A neutral Co-on-Cu antisite in ScCoCuSn (F-43m) (32-atom cell) was studied in LDA (remark: doubtful: the cells may differ in a second way, such as a distortion that only some of them made, so their differences needn't come from the stated change), where its density of states within about 0.4 eV of the Fermi energy equals 0.733 states/eV per atom.
orthorhombic Sr₂Pd₂Au₂As₂BiSb (Imma) was studied in SevenNet-0 (machine-learned potential), where its atomic volume equals 24.4 A^3/atom.